| compound | space group | case | method | remark | result |
|---|---|---|---|---|---|
| interstitial Fe in amorphous SiO2 | - | charge +2, Fermi level at mid-gap, mean over cells' lowest sites | PBEsol on r²SCAN geometries | not checked against measurements; a learned potential made the glass | solution energy relative to bulk Fe 4.30 eV; E_sol (ref. free Fe atom) -1.35 eV |
| amorphous TiSi2O6 | - | one H2 molecule, at one cell's lowest site, centred 2.84 Å from the nearest atom of the undisturbed glass, closest contact H to O 2.82 Å | r²SCAN+rVV10 | not checked against measurements; a learned potential made the glass; bonds of the glass change; counted from a lower form of the glass | incorporation energy E_inc (free-gas reference, negative means bound) -0.14 eV; solution-energy zero-point correction ΔE_ZPE 0.05 eV |
| Ni2Al3 | P-3m1 | O trapped at a vacancy of Ni, O next to 4 Al, including the vacancy's formation, O taken from O2 gas, removed Ni referred to the pure element | r²SCAN+rVV10 on rescaled r²SCAN geometries | not checked against measurements | solution energy E_sol excluding zero-point energy -1.64 eV; ZPE-corrected solution energy (ZPE from r2SCAN) -1.62 eV |
| a-SiOCN containing 11 at.% H (Si40O40N18C10H14 cell) | - | one He atom, at one cell's lowest site, centred 2.69 Å from the nearest atom of the undisturbed glass, closest contact He to H 2.69 Å | PBE0-D3(BJ) on r²SCAN+rVV10 geometries | not checked against measurements; the glass is a bond-switching model | incorporation energy E_inc (free-gas reference, negative means bound) -0.04 eV |
| Ti5Si3 (pentatitanium trisilicide) | P6_3/mcm, No. 193 | Ru_Ti center, the lowest of the inequivalent sites, rich limits set by the pure elements or spontaneous vacancies, ignoring other compounds | optB86b-vdW on r²SCAN geometries | not checked against measurements | solution energy of Ru under Ti-rich conditions, relative to bulk Ru 0.04 eV; solution energy of Ru under Si-rich conditions, relative to bulk Ru -1.20 eV |
| W (wolfram) | Im-3m, No. 229 | Ru_W center | optB86b-vdW on r²SCAN geometries | not checked against measurements | solution energy of Ru relative to bulk Ru 0.84 eV |
| NbAl3 (niobium trialuminide) | I4/mmm, No. 139 | one F atom captured by the Nb monovacancy, F next to 2 Al, including the vacancy's formation, F taken from HF with release of H2, removed Nb referred to the pure element | DFT (r2SCAN) | not checked against measurements | solution energy E_sol excluding zero-point energy 2.54 eV; heat of solution with zero-point correction 2.47 eV |
| interstitial metal atom, Zn, in organosilicate low-k dielectric (SiCOH) with [CH3]/[Si] = 2/3 | - | charge 0, mean over cells' lowest sites | HSE06 on r²SCAN geometries | not checked against measurements; the glass is a bond-switching model | E_sol (ref. free Zn atom) 0.14 eV |
| an extra Rh atom in fluorosilicate glass (SiOF) with 7% F | - | charge 0, mean over cells' lowest sites | DD-PBE0 on r²SCAN geometries | not checked against measurements; the glass is a bond-switching model | E_sol (ref. free Rh atom) -0.04 eV |
| added indium atom in amorphous SiO2 with OH/Si = 1/6 | - | charge +2, Fermi level at mid-gap, mean over cells' lowest sites | r²SCAN+rVV10 on r²SCAN geometries | not checked against measurements; the glass is a bond-switching model | solution energy relative to bulk In 2.69 eV; E_sol (ref. free In atom) 0.05 eV |
| phosphosilicate glass with one P to eight Si (modelled as Si32P4O74) | - | one NO molecule, at one cell's lowest site, centred 3.12 Å from the nearest atom of the undisturbed glass, closest contact O to O 3.08 Å | r²SCAN+rVV10 | not checked against measurements; the glass is a bond-switching model; the search can miss sites where the gas takes an electron or reacts | incorporation energy E_inc (free-gas reference, negative means bound) -0.40 eV; solution-energy zero-point correction ΔE_ZPE 0.02 eV |
| amorphous-phase AlN | - | one Ne atom, at one cell's lowest site, centred 2.05 Å from the nearest atom of the undisturbed glass, closest contact Ne to N 2.55 Å | PBE0-D3(BJ) on r²SCAN+rVV10 geometries | not checked against measurements; a learned potential made the glass; bonds of the glass change | incorporation energy E_inc (free-gas reference, negative means bound) 0.72 eV |
| TiAl3 (titanium trialuminide) | I4/mmm, No. 139 | one F atom captured by the Al monovacancy, the lowest of the inequivalent Al sites, F next to 2 Ti and 2 Al, including the vacancy's formation, F taken from F2 gas, removed Al referred to the pure element | r²SCAN+rVV10 on rescaled r²SCAN geometries | not checked against measurements | solution energy E_sol excluding zero-point energy -0.72 eV; ZPE-corrected solution energy (ZPE from r2SCAN) -0.71 eV |
| CoSi2 | Fm-3m | interstitial Cu | PBEsol on r²SCAN geometries | not checked against measurements; a lower, disordered structure isn't counted; it pushes an atom of Co off its site | solution energy of Cu relative to bulk Cu 0.52 eV |
| one Cu interstitial in carbon-doped oxide (SiCOH) with one in four bridges being CH2 | - | charge +1, Fermi level at mid-gap, mean over cells' lowest sites | DD-PBE0 on r²SCAN geometries | not checked against measurements; the glass is a bond-switching model | E_sol (ref. free Cu atom) -1.30 eV |
| Ta5N6 | P63/mcm | Cu on Ta's site, the lowest of the inequivalent sites | DFT (r2SCAN) | not checked against measurements; the ideal crystal is unstable in this method | Cu impurity formation energy, referenced to bulk Cu and bulk Ta 1.63 eV |
| interstitial Ta in amorphous Ta50Si20N30 | - | relaxed from the largest voids, mean over sites | RPBE on r²SCAN geometries | not checked against measurements; a learned potential made the glass | solution energy relative to bulk Ta 0.09 eV |
| TiSi2 (titanium disilicide) | Fddd, No. 70 | Al_Si center, rich limits set by the pure elements or spontaneous vacancies, ignoring other compounds | optB86b-vdW on r²SCAN geometries | not checked against measurements | solution energy of Al under Ti-rich conditions, relative to bulk Al -0.42 eV; solution energy of Al under Si-rich conditions, relative to bulk Al 0.40 eV |
| one Ba interstitial in organosilicate glass (SiCOH) with one CH3 per Si | - | charge +1, Fermi level at mid-gap, mean over cells' lowest sites | DD-PBE0 on r²SCAN geometries | not checked against measurements; the glass is a bond-switching model | E_sol (ref. free Ba atom) -2.19 eV |
| Rh (elemental rhodium) | Fm-3m, No. 225 | N_i center, most stable site, N next to 6 Rh, N taken from NH3 with release of H2 | DFT (r2SCAN) | this method missed its lab check on heats of solution | solution energy E_sol excluding zero-point energy 2.74 eV; heat of solution with zero-point correction 2.30 eV |
| a-SiBCN containing 8 at.% H (Si28B24N54C8H10 cell) | - | one H2O molecule, at one cell's lowest site, centred 1.93 Å from the nearest atom of the undisturbed glass, closest contact H to N 1.58 Å | rev-vdW-DF2 on r²SCAN+rVV10 geometries | not checked against measurements; the glass is a bond-switching model; for the intact gas, which may also react with the glass | incorporation energy E_inc (free-gas reference, negative means bound) -1.11 eV |
| isolated Cu atom dissolved in a-SiOₓ of composition x = 1.75 | - | charge 0, mean over cells' lowest sites | r²SCAN+rVV10 on r²SCAN geometries | not checked against measurements; the glass is a bond-switching model | solution energy relative to bulk Cu 3.17 eV; E_sol (ref. free Cu atom) -0.97 eV |
| hydrogen-containing amorphous carbon (36 at.% H, cell formula C96H54) | - | one Ne atom, at one cell's lowest site, centred 2.42 Å from the nearest atom of the undisturbed glass, closest contact Ne to H 2.48 Å | r²SCAN+rVV10 | not checked against measurements; the glass is a bond-switching model | incorporation energy E_inc (free-gas reference, negative means bound) -0.14 eV; solution-energy zero-point correction ΔE_ZPE 0.01 eV |
| Re (rhenium) | P6_3/mmc, No. 194 | W_Re center | optB86b-vdW on r²SCAN geometries | not checked against measurements | solution energy of W relative to bulk W 0.49 eV |
| an extra Au atom in amorphous Ti37Al27C36 | - | relaxed from the largest voids, mean over sites | PBEsol on r²SCAN geometries | not checked against measurements; a learned potential made the glass | solution energy relative to bulk Au -0.58 eV |
| excess Ru atom dissolved in porous OSG (SiCOH) at two methyl groups per three Si | - | charge +2, Fermi level at mid-gap, mean over cells' lowest sites | DD-PBE0 on r²SCAN geometries | not checked against measurements; the glass is a bond-switching model | E_sol (ref. free Ru atom) -0.14 eV |
| Ta2N (tantalum heminitride) | P-31m, No. 162 | Ni_Ta center | optB86b-vdW on r²SCAN geometries | not checked against measurements | Ni impurity formation energy, referenced to bulk Ni and bulk Ta 2.18 eV |
| amorphous SiN:H containing 20 at.% hydrogen (modeled as Si44N62H26) | - | one Kr atom, at one cell's lowest site, centred 2.78 Å from the nearest atom of the undisturbed glass, closest contact Kr to H 2.79 Å | PBE0-D3(BJ) on r²SCAN+rVV10 geometries | not checked against measurements; the glass is a bond-switching model | incorporation energy E_inc (free-gas reference, negative means bound) -0.42 eV |
| IrAl | Pm-3m | Cl trapped at a vacancy of Al, Cl next to 8 Ir and 6 Al, including the vacancy's formation, Cl taken from Cl2 gas, removed Al referred to the pure element | r²SCAN+rVV10 on rescaled r²SCAN geometries | not checked against measurements; the real crystal is probably full of vacancies, unlike this ideal one | solution energy E_sol excluding zero-point energy 5.76 eV; ZPE-corrected solution energy (ZPE from r2SCAN) 5.78 eV |
| Mo2C (molybdenum hemicarbide) | Pbcn, No. 60 | W_Mo center | DFT (r2SCAN) | not checked against measurements | W impurity formation energy, referenced to bulk W and bulk Mo 0.14 eV |
| additional Bi atom in F-doped silica glass (SiOF) with 7% F | - | charge 0, mean over cells' lowest sites | DFT (r2SCAN) | not checked against measurements; the glass is a bond-switching model | solution energy relative to bulk Bi 2.44 eV; E_sol (ref. free Bi atom) 0.16 eV |
| interstitial Mo in amorphous Zn2SiO4 | - | charge +4, Fermi level at mid-gap, mean over cells' lowest sites | HSE06 on r²SCAN geometries | not checked against measurements; a learned potential made the glass | E_sol (ref. free Mo atom) -5.64 eV |